First-principles data

| Compound | Symmetry | Case | Theory | Result |
|---|---|---|---|---|
| LiAlSi2N4 | Pc | gap: HSE06 | the Bethe-Salpeter equation (on r²SCAN's bands) | BSE binding energy of the lowest singlet exciton 0.369 eV; energy of the first non-dark singlet exciton relative to the lowest singlet 5 meV; exciton singlet–triplet splitting 74.1 meV |
| strontium peroxide | C2/c | gap: G0W0 | the Bethe-Salpeter equation (on r²SCAN's bands) | BSE binding energy of the lowest singlet exciton 2.299 eV; splitting between the lowest singlet and the lowest bright exciton 1509 meV; energy of the first non-dark singlet exciton relative to the lowest singlet 0.000 meV; total oscillator strength of the first bright excitonic transition 0.33 per nm³; oscillator strength f of the lowest-energy bright exciton, maximized over light polarization 1.0 per nm³; exciton singlet–triplet splitting 1138.0 meV |
| NH4Zn4RhZr3F24 | P1 | - | the Bethe-Salpeter equation (on r²SCAN's bands) | BSE binding energy of the lowest singlet exciton 4.238 eV; energy of the first non-dark singlet exciton relative to the lowest singlet 3597 meV; exciton singlet–triplet splitting 573.0 meV |
| CoVO4 | Cmcm | - | the Bethe-Salpeter equation (on r²SCAN's bands) | BSE binding energy of the lowest singlet exciton 0.669 eV; energy of the first non-dark singlet exciton relative to the lowest singlet 465 meV; exciton singlet–triplet splitting 483.9 meV |